Calculated properties

1. LuInF6 (01-12) surface [R-3, rhombohedral], against: GaAs: band alignment (HSE06, as a correction to r2SCAN+rVV10) HSE06 CBO vs. GaAs 1.15 eV, E_v(GaAs) − E_v at the HSE06 level 5.28 eV, HSE06 min(CBO, VBO) vs. GaAs 1.15 eV